At the r2SCAN+rVV10 level, Cs3Cd2VS6 (C2/c) shows a D_calc of 3.77 g cm⁻³, a formation energy with respect to competing phases of 93 meV atom⁻¹ and an atomisation energy per atom of 3.50 eV atom⁻¹.

At the r²SCAN level, Ti9N (R-3m) shows a volume per atom of 16.1 Å3/atom.

At the r²SCAN level, La2RuN3 (Immm) shows a largest site-resolved magnetic moment of 0.99 μB, a μ0M of 0.00 T, a magnitude of the spin polarisation P at the Fermi energy of 0.00 % and a lowest energy among non-FM spin configurations, referenced to FM of -85 meV per magnetic atom.

According to r2SCAN+rVV10, Ag4ZnS3 (P-1) has a total magnetic moment per atom of 0.00 μ_B/atom.

According to r²SCAN, ScZr2Be3Si3 (P-62m) has a G of 114 GPa and a modulus of elasticity of 265 GPa.

At the r2SCAN+rVV10 level, LiZn2ScS4(10-13) (P3m1) (remark: may be polar) shows a surface energy of 0.75 J m⁻².

According to r2SCAN+rVV10, SiCO4 (C2) has a D_calc of 2.09 g cm⁻³, a formation energy with respect to competing phases of 30 meV atom⁻¹ and an atomisation energy per atom of 6.18 eV atom⁻¹.

According to rev-vdW-DF2, LaInTe2 (I4_1/amd) has a computed electronic band gap of 0.22 eV.